Relaxed structures from a DFT study of these cases:
- a C dangling bond (backed by three C, a C on a Si site of the top layer) with added SH near the interface of SiO2 on the polar faces of 4H-SiC (model 4)
- a C dangling bond (backed by three C, a C on a Si site of the top layer) near the interface of SiO2 on the polar faces of 4H-SiC (model 4)

They can include metastable forms and reference structures, such as a clean host or a free molecule. Learned potentials proposed many of the starting structures, and made any amorphous part.

A periodic cell (C92H8O62SSi118, charge +3, net moment 1 μB), relaxed in r2SCAN:
281
Lattice="11.0972 0 0 -0.4268 11.089 0 -0.2095 -0.4619 25.8273" pbc="T T T"
C 10.213 9.21 0.545
C 8.881 4.118 0.639
C 1.644 0.389 0.698
C 9.736 1.123 0.706
C 6.71 1.919 0.682
C 0.758 3.327 0.7
C -0.049 6.275 0.748
C 2.188 8.558 0.741
C 7.176 9.959 0.657
C 4.182 10.664 0.731
C 3.764 2.573 0.817
C 5.919 4.707 0.79
C 2.945 5.53 0.766
C 8.043 7.032 0.78
C 5.065 7.732 0.815
Si 6.308 0.162 1.249
Si 8.919 10.465 1.248
Si 0.346 1.61 1.332
Si 8.446 2.376 1.29
Si 2.467 3.816 1.344
Si 10.586 4.567 1.331
Si 1.669 6.789 1.29
Si 9.765 7.525 1.299
Si 0.792 9.754 1.302
Si 3.34 0.843 1.365
Si 7.626 5.308 1.364
Si 4.635 6.01 1.357
Si 6.762 8.241 1.371
Si 5.435 3.053 1.508
Si 3.84 8.981 1.508
C 6.35 0.126 3.187
C 0.362 1.594 3.225
C 8.47 2.345 3.205
C 2.487 3.808 3.246
C 10.6 4.554 3.228
C 1.659 6.788 3.206
C 9.762 7.519 3.208
C 0.794 9.721 3.204
C 8.91 10.459 3.173
C 3.354 0.843 3.256
C 5.474 3.056 3.342
C 7.62 5.291 3.253
C 4.654 6.013 3.255
C 6.774 8.255 3.256
C 3.808 8.983 3.34
Si 9.752 1.098 3.838
Si -0.053 6.282 3.843
Si 10.184 9.23 3.844
Si 7.205 9.979 3.846
Si 1.644 0.356 3.861
Si 6.783 1.827 3.881
Si 3.76 2.567 3.907
Si 0.782 3.317 3.865
Si 8.905 4.053 3.868
Si 5.926 4.789 3.909
Si 2.932 5.533 3.859
Si 8.063 7.016 3.869
Si 5.088 7.734 3.911
Si 2.077 8.49 3.88
Si 4.231 10.721 3.892
C 1.64 0.362 5.75
C 9.746 1.101 5.739
C 0.78 3.318 5.75
C 2.924 5.54 5.745
C -0.063 6.281 5.736
C 10.178 9.24 5.736
C 7.196 9.983 5.744
C 6.774 1.835 5.769
C 3.769 2.574 5.78
C 8.899 4.054 5.756
C 5.92 4.796 5.781
C 8.05 7.018 5.756
C 5.069 7.751 5.782
C 2.067 8.499 5.76
C 4.219 10.722 5.772
Si 8.052 0.605 6.404
Si 5.067 1.347 6.413
Si 2.062 2.089 6.394
Si 10.178 2.818 6.396
Si 7.202 3.558 6.41
Si 4.206 4.302 6.391
Si 1.216 5.041 6.375
Si 9.331 5.777 6.385
Si 6.346 6.517 6.41
Si 3.355 7.26 6.393
Si 0.36 8.003 6.385
Si 8.474 8.744 6.384
Si 5.498 9.482 6.407
Si 2.505 10.223 6.391
Si 10.603 10.961 6.381
C 11.028 -0.118 8.275
C 8.043 0.609 8.302
C 5.064 1.345 8.307
C 2.062 2.101 8.279
C 10.174 2.82 8.301
C 7.198 3.561 8.307
C 4.206 4.3 8.27
C 1.214 5.044 8.26
C 9.321 5.778 8.275
C 6.328 6.519 8.293
C 3.35 7.261 8.278
C 0.355 8.007 8.277
C 8.465 8.746 8.277
C 5.491 9.484 8.305
C 2.502 10.226 8.281
Si 1.642 0.379 8.893
Si 9.741 1.096 8.942
Si 6.767 1.842 8.945
Si 3.774 2.582 8.897
Si 0.78 3.335 8.92
Si 8.905 4.06 8.939
Si 5.903 4.791 8.915
Si 2.922 5.529 8.887
Si -0.069 6.271 8.89
Si 8.033 7.015 8.897
Si 5.05 7.761 8.924
Si 2.07 8.499 8.898
Si 10.168 9.252 8.898
Si 7.197 9.979 8.941
Si 4.204 10.709 8.94
C 1.649 0.388 10.764
C 9.734 1.09 10.847
C 6.768 1.842 10.847
C 3.778 2.573 10.772
C 0.781 3.34 10.82
C 8.91 4.062 10.843
C 5.897 4.782 10.802
C 2.927 5.51 10.755
C -0.061 6.267 10.763
C 8.026 7.01 10.764
C 5.047 7.76 10.816
C 2.07 8.49 10.775
C 10.174 9.254 10.775
C 7.199 9.978 10.841
C 4.204 10.699 10.848
Si 9.748 7.512 11.338
Si 3.353 0.874 11.421
Si 0.35 1.606 11.415
Si 5.454 3.058 11.443
Si 2.51 3.789 11.417
Si 7.599 5.288 11.426
Si 4.611 6.027 11.407
Si 1.653 6.748 11.368
Si 6.765 8.252 11.439
Si 0.796 9.751 11.366
Si 6.344 0.117 11.488
Si 8.472 2.346 11.501
Si 10.61 4.585 11.503
Si 3.748 8.969 11.485
Si 8.901 10.444 11.525
C 1.688 6.691 13.21
C 9.743 7.507 13.153
C 0.837 9.796 13.208
C 3.385 1.009 13.346
C 0.332 1.608 13.271
C 2.614 3.666 13.334
C 7.56 5.273 13.305
C 4.591 6.028 13.277
C 6.773 8.244 13.327
C 6.343 0.119 13.388
C 8.455 2.357 13.424
C 5.311 3.011 13.382
C 10.633 4.61 13.504
C 3.726 8.963 13.454
C 8.909 10.411 13.546
C 3.741 2.542 13.77
Si 8.094 7.014 13.837
Si 1.637 0.409 13.87
Si 5.815 4.792 13.916
Si 2.926 5.476 13.909
Si 5.088 7.705 13.943
Si 1.891 8.421 13.949
Si 9.765 1.099 14.014
Si 6.739 1.852 14.033
Si 0.82 3.282 13.968
Si 8.853 4.113 14.045
Si -0.008 6.478 13.957
Si 10.339 9.097 13.957
Si 4.194 10.719 13.958
Si 7.134 9.932 14.08
C 0.371 8.015 15.168
O 8.425 6.98 15.443
O 1.495 0.469 15.52
O 5.652 4.917 15.542
O 2.815 5.438 15.542
O 10.034 1.193 15.645
S 3.71 2.598 15.59
O 0.836 3.023 15.612
O 5.371 7.514 15.553
O 4.232 10.657 15.612
O 6.888 1.958 15.661
O 8.592 4.352 15.662
O 6.753 9.88 15.704
H 4.115 1.316 15.833
Si 0.435 1.535 16.201
H 0.37 8.073 16.249
Si 8.454 5.752 16.514
Si 5.61 6.23 16.534
Si 5.444 10.213 16.64
Si 2.886 5.555 17.168
Si 6.715 1.884 17.276
O 7.041 6.031 17.314
O 9.791 5.751 17.398
O 1.432 6.165 17.535
O 4.304 6.314 17.487
O 6.175 0.404 17.564
O 5.525 2.93 17.629
O 0.571 1.462 17.776
O 4.868 9.196 17.77
O 3.183 4.188 17.994
O 8.009 2.028 18.235
Si -0.036 6.237 18.255
O -0.387 7.785 18.593
Si 4.461 3.49 18.731
O 10.484 10.404 19.161
Si 0.234 0.891 19.255
Si 4.567 9.632 19.326
O 3.913 -0.256 19.436
O 3.757 2.293 19.497
O 0.055 5.244 19.547
Si -0.03 8.972 19.636
O 5.391 4.358 19.739
O 10.123 1.814 19.821
Si 8.505 1.988 19.805
O 1.574 9.014 19.758
O 5.945 10.045 20.002
O 1.585 0.959 20.139
Si 3.202 0.973 20.2
O 2.255 6.477 20.232
O 4.025 8.382 20.205
O 7.922 3.396 20.403
Si 2.522 8.032 20.627
O 7.972 0.772 20.746
Si 1.093 5.455 20.753
Si 6.448 3.895 20.896
O 8.233 9.266 20.928
O 10.575 8.509 21.111
Si 7.064 10.357 21.081
O 1.827 4.158 21.399
O 5.811 2.585 21.596
O 8.573 6.749 21.727
O 3.652 1.068 21.764
Si 9.142 8.263 21.792
O 6.543 5.125 21.933
O 0.393 6.172 22.029
O 2.138 8.219 22.209
Si 4.572 2.155 22.516
O 6.547 10.081 22.602
Si 7.499 6.112 22.763
Si 2.458 4.376 22.894
O 3.796 3.507 22.96
Si 1.386 7.02 23.018
O 2.616 5.957 23.306
O 6.646 7.381 23.401
O 9.169 8.566 23.407
Si 6.251 8.948 23.718
O 5.199 1.533 23.891
O 8.256 5.194 23.914
O 7.653 2.557 24.044
O 4.645 9.02 23.957
O 2.97 -0.344 24.135
O 0.995 1.434 24.1
O 10.123 3.255 24.088
O 1.485 3.932 24.088
O -0.024 10.059 24.069
O 0.331 7.463 24.175
Si 10.372 8.675 24.49
Si 8.657 3.738 24.563
Si 1.47 0.005 24.657
Si 0.478 2.851 24.669
Si 6.27 2.275 24.843
Si 3.469 9.629 24.856
O 7.032 9.492 25.051
O 5.744 3.842 25.216
O 2.443 8.335 25.201
H 9.532 0.671 25.433
H 2.771 5.08 25.502
H -0.26 5.797 25.479
H 7.797 6.564 25.516
H 4.798 7.277 25.549
H 3.622 2.122 25.55

A periodic cell (C92H8O62SSi118, charge +4), relaxed in r2SCAN:
281
Lattice="11.0972 0 0 -0.4268 11.089 0 -0.2095 -0.4619 25.8273" pbc="T T T"
C 10.217 9.21 0.544
C 8.882 4.12 0.637
C 7.18 9.957 0.647
C 1.647 0.391 0.694
C 9.737 1.127 0.702
C 6.713 1.922 0.679
C 0.758 3.328 0.698
C -0.049 6.275 0.744
C 2.194 8.56 0.73
C 4.187 10.668 0.726
C 3.764 2.576 0.811
C 5.921 4.706 0.78
C 2.948 5.533 0.762
C 8.044 7.035 0.775
C 5.065 7.734 0.811
Si 6.308 0.171 1.249
Si 8.922 10.471 1.248
Si 0.346 1.614 1.331
Si 8.446 2.381 1.289
Si 2.464 3.82 1.341
Si 10.585 4.569 1.331
Si 1.667 6.793 1.287
Si 9.765 7.53 1.299
Si 0.789 9.761 1.303
Si 3.339 0.849 1.363
Si 7.627 5.314 1.361
Si 4.634 6.015 1.357
Si 6.761 8.245 1.371
Si 5.433 3.056 1.506
Si 3.843 8.99 1.509
C 6.351 0.129 3.184
C 0.361 1.596 3.222
C 8.47 2.348 3.204
C 2.486 3.812 3.242
C 10.599 4.557 3.226
C 7.618 5.295 3.249
C 1.658 6.793 3.201
C 9.761 7.523 3.205
C 0.793 9.725 3.201
C 8.91 10.462 3.17
C 3.354 0.847 3.253
C 5.473 3.059 3.339
C 4.654 6.017 3.251
C 6.774 8.259 3.252
C 3.809 8.988 3.338
Si 9.752 1.1 3.837
Si -0.053 6.285 3.841
Si 10.184 9.231 3.844
Si 7.206 9.981 3.847
Si 1.644 0.36 3.861
Si 6.784 1.83 3.881
Si 3.76 2.57 3.907
Si 0.783 3.319 3.863
Si 8.905 4.055 3.866
Si 5.926 4.791 3.908
Si 2.933 5.535 3.857
Si 8.062 7.018 3.868
Si 5.09 7.736 3.91
Si 2.078 8.493 3.88
Si 4.232 10.725 3.893
C 1.64 0.366 5.748
C 9.745 1.103 5.736
C 0.777 3.321 5.747
C 2.922 5.546 5.742
C -0.066 6.286 5.732
C 10.177 9.245 5.734
C 7.195 9.986 5.742
C 6.771 1.838 5.77
C 3.767 2.579 5.779
C 8.895 4.058 5.751
C 5.917 4.8 5.779
C 8.047 7.022 5.755
C 5.069 7.755 5.778
C 2.065 8.505 5.756
C 4.219 10.727 5.773
Si 8.051 0.608 6.401
Si 5.062 1.354 6.415
Si 2.059 2.094 6.391
Si 10.172 2.822 6.387
Si 7.199 3.561 6.407
Si 4.203 4.306 6.388
Si 1.212 5.047 6.367
Si 9.328 5.781 6.379
Si 6.344 6.52 6.408
Si 3.354 7.268 6.385
Si 0.358 8.008 6.38
Si 8.473 8.747 6.382
Si 5.498 9.486 6.404
Si 2.503 10.229 6.389
Si 10.603 10.966 6.38
C -0.066 -0.114 8.277
C 8.043 0.608 8.299
C 5.056 1.354 8.319
C 2.058 2.107 8.28
C 10.164 2.822 8.29
C 7.192 3.562 8.304
C 4.201 4.306 8.271
C 1.209 5.05 8.252
C 9.317 5.78 8.27
C 6.326 6.519 8.293
C 3.349 7.273 8.27
C 0.355 8.012 8.273
C 8.467 8.747 8.277
C 5.492 9.486 8.303
C 2.502 10.234 8.281
Si 1.647 0.385 8.894
Si 9.742 1.097 8.933
Si 6.768 1.841 8.938
Si 3.761 2.595 8.902
Si 0.768 3.338 8.895
Si 8.898 4.062 8.926
Si 5.901 4.79 8.912
Si 2.92 5.542 8.863
Si -0.073 6.276 8.876
Si 8.032 7.015 8.892
Si 5.051 7.762 8.918
Si 2.069 8.506 8.887
Si 10.171 9.254 8.893
Si 7.2 9.977 8.934
Si 4.207 10.709 8.934
C 2.92 5.543 10.731
C 1.659 0.4 10.779
C 9.737 1.091 10.845
C 6.767 1.835 10.84
C 3.755 2.596 10.812
C 0.745 3.347 10.793
C 8.895 4.064 10.834
C 5.888 4.775 10.809
C -0.072 6.276 10.752
C 8.023 7.008 10.763
C 5.048 7.757 10.817
C 2.068 8.506 10.77
C 10.179 9.259 10.774
C 7.204 9.973 10.838
C 4.212 10.7 10.845
Si 1.637 6.769 11.341
Si 9.744 7.518 11.328
Si 3.373 0.871 11.422
Si 0.352 1.615 11.407
Si 5.46 3.044 11.437
Si 2.449 3.848 11.378
Si 7.59 5.286 11.418
Si 4.606 6.024 11.399
Si 6.767 8.247 11.434
Si 0.799 9.762 11.364
Si 6.356 0.107 11.481
Si 8.475 2.344 11.484
Si 10.586 4.597 11.478
Si 3.751 8.964 11.473
Si 8.905 10.442 11.512
C 9.735 7.521 13.146
C 1.651 6.725 13.191
C 0.849 9.821 13.214
C 0.356 1.625 13.273
C 2.256 4.02 13.25
C 7.538 5.262 13.304
C 4.589 6.001 13.278
C 6.779 8.23 13.328
C 6.371 0.091 13.392
C 3.472 0.963 13.361
C 8.486 2.346 13.413
C 5.348 2.932 13.37
C 10.573 4.647 13.487
C 3.736 8.923 13.45
C 8.922 10.404 13.54
Si 8.094 7.002 13.839
Si 1.659 0.426 13.892
C 4.151 2.184 13.919
Si 5.81 4.762 13.942
Si 9.782 1.082 14.006
Si 0.715 3.314 14.013
Si 8.82 4.105 14.048
Si 2.913 5.586 13.957
Si -0.03 6.496 13.96
Si 5.108 7.679 13.952
Si 1.896 8.454 13.956
Si 10.344 9.105 13.952
Si 4.251 10.637 13.991
Si 6.823 1.794 14.054
Si 7.157 9.908 14.092
C 0.37 8.016 15.166
O 8.448 6.959 15.437
O 1.476 0.494 15.537
S 3.851 2.595 15.54
O 10.012 1.168 15.639
O 0.763 3.043 15.637
O 5.658 4.907 15.558
O 2.821 5.54 15.566
O 5.382 7.492 15.558
O 4.245 10.59 15.62
O 6.945 1.947 15.667
O 8.587 4.338 15.663
O 6.775 9.867 15.711
H 3.014 1.572 15.838
Si 0.387 1.546 16.225
H 0.378 8.072 16.248
Si 8.472 5.74 16.522
Si 5.626 6.22 16.558
Si 5.459 10.197 16.656
Si 2.913 5.558 17.198
Si 6.768 1.864 17.293
O 7.064 6.027 17.321
O 9.821 5.731 17.384
O 4.331 6.311 17.525
O 6.186 0.397 17.561
O 1.453 6.14 17.579
O 5.658 2.957 17.705
O 0.541 1.465 17.791
O 4.899 9.173 17.785
O 3.241 4.139 17.916
O 8.092 1.956 18.22
Si -0.027 6.223 18.274
O -0.383 7.773 18.593
Si 4.506 3.473 18.725
O 10.497 10.395 19.169
Si 0.239 0.882 19.279
Si 4.583 9.607 19.339
O 3.926 -0.284 19.441
O 3.781 2.264 19.453
O 0.043 5.232 19.567
Si -0.02 8.959 19.64
Si 8.523 1.975 19.808
O 5.35 4.375 19.777
O 1.584 8.993 19.755
O 10.143 1.806 19.871
O 5.958 10.028 20.012
O 1.607 0.951 20.13
Si 3.224 0.96 20.186
O 2.253 6.458 20.246
O 4.035 8.356 20.212
O 7.907 3.39 20.355
Si 2.529 8.014 20.632
O 7.973 0.773 20.757
Si 1.087 5.44 20.77
Si 6.447 3.893 20.89
O 8.253 9.275 20.936
O -0.51 8.493 21.115
Si 7.075 10.357 21.087
O 1.824 4.142 21.41
O 5.83 2.576 21.595
O 8.575 6.748 21.724
O 3.666 1.071 21.752
Si 9.152 8.259 21.793
O 6.56 5.112 21.938
O 0.391 6.158 22.046
O 2.142 8.209 22.213
Si 4.585 2.153 22.508
O 6.554 10.078 22.607
Si 7.506 6.11 22.761
Si 2.472 4.369 22.897
O 3.815 3.508 22.954
Si 1.391 7.01 23.023
O 2.623 5.95 23.313
O 6.649 7.375 23.404
O 9.173 8.556 23.41
Si 6.254 8.941 23.712
O 5.203 1.53 23.89
O 8.263 5.202 23.921
O 7.66 2.561 24.044
O 4.649 9.015 23.96
O 2.973 -0.339 24.131
O 0.983 1.428 24.097
O 10.132 3.27 24.086
O 1.512 3.918 24.1
O -0.017 10.051 24.066
O 0.34 7.457 24.185
Si 10.379 8.668 24.486
Si 1.47 0.004 24.649
Si 8.664 3.744 24.558
Si 0.482 2.851 24.664
Si 6.275 2.276 24.835
Si 3.473 9.635 24.848
O 7.031 9.493 25.051
O 5.75 3.846 25.213
O 2.442 8.341 25.201
H 9.534 0.674 25.429
H 3.623 2.125 25.545
H 2.772 5.083 25.497
H -0.26 5.797 25.476
H 7.8 6.565 25.511
H 4.798 7.279 25.545

A periodic cell (C92H8O62SSi118, charge +2, net moment 2 μB), relaxed in r2SCAN:
281
Lattice="11.0972 0 0 -0.4268 11.089 0 -0.2095 -0.4619 25.8273" pbc="T T T"
C 10.216 9.211 0.549
C 8.885 4.118 0.644
C 1.647 0.39 0.703
C 9.739 1.123 0.711
C 6.714 1.918 0.685
C 0.763 3.327 0.704
C 2.188 8.558 0.749
C 7.179 9.962 0.669
C 4.184 10.664 0.735
C 3.768 2.573 0.822
C 5.922 4.71 0.799
C 2.949 5.531 0.77
C -0.045 6.276 0.753
C 8.046 7.032 0.785
C 5.07 7.733 0.819
Si 6.314 0.158 1.253
Si 0.351 1.609 1.337
Si 8.451 2.373 1.295
Si 2.474 3.816 1.349
Si 10.592 4.567 1.336
Si 1.676 6.788 1.296
Si 9.769 7.523 1.303
Si 0.799 9.751 1.305
Si 8.922 10.463 1.253
Si 3.346 0.842 1.369
Si 7.629 5.307 1.368
Si 4.641 6.009 1.36
Si 6.768 8.241 1.376
Si 5.441 3.054 1.512
Si 3.843 8.977 1.51
C 6.352 0.127 3.191
C 0.364 1.595 3.229
C 8.472 2.346 3.209
C 2.49 3.81 3.25
C 10.603 4.555 3.232
C 1.662 6.788 3.211
C 9.765 7.521 3.212
C 0.796 9.722 3.208
C 8.913 10.46 3.177
C 3.356 0.844 3.26
C 5.477 3.057 3.345
C 7.624 5.292 3.258
C 4.656 6.015 3.259
C 6.776 8.256 3.26
C 3.811 8.984 3.343
Si 9.753 1.1 3.839
Si -0.051 6.285 3.845
Si 10.186 9.233 3.846
Si 7.206 9.982 3.847
Si 1.645 0.358 3.863
Si 6.784 1.829 3.883
Si 3.761 2.569 3.909
Si 0.785 3.319 3.867
Si 8.906 4.056 3.871
Si 5.928 4.792 3.91
Si 2.934 5.536 3.861
Si 8.064 7.019 3.871
Si 5.089 7.737 3.913
Si 2.078 8.492 3.881
Si 4.232 10.723 3.893
C 9.749 1.102 5.74
C 2.927 5.541 5.748
C -0.06 6.282 5.738
C 10.181 9.241 5.739
C 7.199 9.983 5.746
C 1.643 0.362 5.752
C 6.778 1.836 5.772
C 3.772 2.575 5.782
C 0.783 3.318 5.752
C 8.902 4.054 5.759
C 5.923 4.797 5.783
C 8.053 7.018 5.759
C 5.072 7.752 5.784
C 2.07 8.499 5.762
C 4.222 10.722 5.774
Si 8.054 0.607 6.403
Si 5.069 1.349 6.412
Si 2.064 2.091 6.393
Si 10.18 2.82 6.395
Si 7.204 3.56 6.409
Si 4.208 4.304 6.39
Si 1.218 5.043 6.374
Si 9.333 5.78 6.385
Si 6.348 6.519 6.409
Si 3.356 7.262 6.392
Si 0.362 8.005 6.384
Si 8.476 8.746 6.383
Si 5.5 9.484 6.405
Si 2.507 10.225 6.39
Si 10.605 10.963 6.381
C -0.066 -0.118 8.276
C 8.047 0.609 8.303
C 5.067 1.345 8.307
C 2.066 2.1 8.28
C 10.178 2.82 8.302
C 7.201 3.562 8.308
C 4.21 4.301 8.271
C 1.217 5.044 8.261
C 9.324 5.779 8.277
C 6.332 6.52 8.293
C 3.353 7.261 8.279
C 0.358 8.007 8.278
C 8.468 8.746 8.278
C 5.494 9.484 8.305
C 2.505 10.227 8.282
Si 1.647 0.378 8.89
Si 9.746 1.095 8.938
Si 6.771 1.842 8.942
Si 3.778 2.581 8.894
Si 0.786 3.333 8.916
Si 8.91 4.059 8.935
Si 5.908 4.791 8.911
Si 2.926 5.527 8.883
Si -0.064 6.27 8.887
Si 8.037 7.014 8.894
Si 5.054 7.76 8.92
Si 2.074 8.497 8.894
Si 10.173 9.25 8.895
Si 7.201 9.978 8.937
Si 4.209 10.708 8.936
C 1.651 0.389 10.764
C 9.737 1.09 10.847
C 6.771 1.842 10.847
C 3.781 2.574 10.771
C 0.783 3.34 10.819
C 8.913 4.062 10.842
C 5.9 4.783 10.801
C 2.93 5.511 10.754
C -0.059 6.268 10.762
C 8.029 7.011 10.763
C 5.05 7.761 10.815
C 2.073 8.491 10.774
C 10.177 9.254 10.775
C 7.201 9.979 10.841
C 4.206 10.7 10.847
Si 9.752 7.511 11.333
Si 3.357 0.873 11.416
Si 0.354 1.605 11.411
Si 5.458 3.06 11.438
Si 2.514 3.789 11.413
Si 7.604 5.288 11.421
Si 4.615 6.027 11.402
Si 1.656 6.747 11.363
Si 6.769 8.252 11.434
Si 0.8 9.75 11.361
Si 6.347 0.117 11.484
Si 8.476 2.346 11.497
Si 10.614 4.585 11.496
Si 3.752 8.968 11.478
Si 8.905 10.444 11.518
C 1.691 6.69 13.208
C 9.746 7.507 13.15
C 0.839 9.796 13.206
C 3.386 1.009 13.343
C 0.334 1.609 13.27
C 2.616 3.667 13.332
C 7.565 5.274 13.303
C 4.595 6.028 13.275
C 6.776 8.245 13.326
C 6.345 0.12 13.388
C 8.457 2.358 13.424
C 5.317 3.012 13.378
C 3.729 8.962 13.45
C 10.636 4.611 13.501
C 8.912 10.411 13.546
C 3.74 2.537 13.77
Si 8.097 7.016 13.831
Si 1.639 0.409 13.865
Si 5.819 4.793 13.91
Si 2.929 5.475 13.903
Si 5.09 7.707 13.937
Si 1.894 8.422 13.942
Si 9.765 1.099 14.009
Si 6.739 1.854 14.029
Si 0.821 3.283 13.964
Si 8.856 4.115 14.04
Si -0.006 6.478 13.951
Si 10.341 9.099 13.951
Si 4.194 10.719 13.953
Si 7.136 9.933 14.075
C 0.373 8.015 15.164
O 8.427 6.984 15.439
O 1.491 0.467 15.517
O 5.667 4.924 15.538
O 2.821 5.442 15.539
O 10.032 1.191 15.643
S 3.717 2.602 15.585
O 0.825 3.028 15.61
O 5.371 7.521 15.55
O 4.231 10.644 15.608
O 6.894 1.96 15.66
O 8.6 4.356 15.661
O 6.759 9.884 15.705
H 4.116 1.323 15.831
Si 0.435 1.537 16.193
H 0.373 8.075 16.245
Si 8.46 5.756 16.508
Si 5.619 6.235 16.527
Si 5.445 10.213 16.633
Si 2.896 5.555 17.162
Si 6.721 1.884 17.273
O 7.048 6.039 17.314
O 9.795 5.757 17.398
O 1.441 6.164 17.536
O 4.313 6.315 17.485
O 6.165 0.407 17.559
O 5.553 2.942 17.648
O 0.571 1.464 17.771
O 4.876 9.197 17.772
O 3.192 4.192 17.996
O 8.021 2.008 18.231
Si -0.028 6.24 18.251
O -0.376 7.789 18.592
Si 4.472 3.497 18.732
Si 0.24 0.895 19.249
O 10.492 10.406 19.161
Si 4.575 9.636 19.326
O 3.92 -0.253 19.439
O 3.767 2.296 19.492
O 0.061 5.251 19.547
Si -0.023 8.974 19.637
O 10.128 1.814 19.823
Si 8.508 1.983 19.802
O 5.386 4.369 19.752
O 1.581 9.019 19.761
O 5.953 10.046 20.003
O 1.593 0.965 20.132
Si 3.21 0.979 20.198
O 2.262 6.482 20.232
O 4.031 8.387 20.206
O 7.921 3.393 20.391
Si 2.529 8.036 20.631
O 7.979 0.771 20.75
Si 1.099 5.462 20.754
Si 6.452 3.897 20.898
O 8.24 9.266 20.93
O 10.58 8.511 21.111
Si 7.07 10.356 21.087
O 1.83 4.162 21.397
O 5.816 2.586 21.596
O 8.582 6.75 21.732
O 3.657 1.075 21.763
Si 9.15 8.265 21.798
O 6.557 5.125 21.934
O 0.401 6.179 22.028
O 2.144 8.222 22.211
Si 4.578 2.158 22.52
O 6.552 10.079 22.604
Si 7.508 6.113 22.77
Si 2.459 4.378 22.896
O 3.8 3.512 22.954
Si 1.392 7.025 23.025
O 2.62 5.958 23.305
O 6.65 7.382 23.397
O 9.176 8.571 23.409
Si 6.254 8.949 23.728
O 5.205 1.537 23.892
O 8.265 5.193 23.916
O 7.656 2.56 24.045
O 4.647 9.024 23.955
O 2.974 -0.343 24.137
O 1.002 1.434 24.103
O 10.127 3.253 24.091
O 1.485 3.931 24.084
O -0.018 10.061 24.071
O 0.331 7.466 24.175
Si 10.375 8.68 24.501
Si 8.662 3.736 24.573
Si 1.476 0.005 24.667
Si 0.481 2.85 24.678
Si 6.276 2.278 24.852
Si 3.471 9.628 24.864
O 7.038 9.487 25.054
O 5.747 3.842 25.218
O 2.45 8.333 25.201
H 9.535 0.671 25.438
H 2.775 5.079 25.507
H -0.257 5.797 25.485
H 7.799 6.567 25.522
H 3.626 2.122 25.555
H 4.802 7.277 25.553
